Simulation summary

Crystal; System; Method; Remark; Result
amorphous indium gallium zinc oxide with an atomic ratio of In:Ga:Zn = 4:1:1; O atom (neighbours In at 2.09 Å (which has 6 O), In at 2.16 Å (5 O), In at 2.18 Å (5 O), In at 2.26 Å (7 O)), defect-free, quenched sample 7, rearranged to a lower form, 1 eV broadening, energy scale calibrated to ZnO's measured peak; r²SCAN with half a core hole; "such values missed their lab check; a learned potential made the glass"; "oxygen K-edge XAS onset (0.25 Mb cross-section threshold) 531.40 eV; center of mass of the O K-edge XAS spectrum between 528 and 548 eV 538.69 eV; photon energy of the 1st of 2 absorption maxima at the oxygen K edge 533.2 eV; O K-edge XAS peak position (peak 2 of 2) 539.1 eV"
F diffusion along the Σ17 (530)[001] symmetric tilt grain boundary in bcc W; -; PBEsol; the same calculation in r2SCAN missed its lab check; "relative energy of substitutional F, referenced to the most stable F state there 0.00 eV; interstitial F energy relative to the most stable F site there 0.01 eV"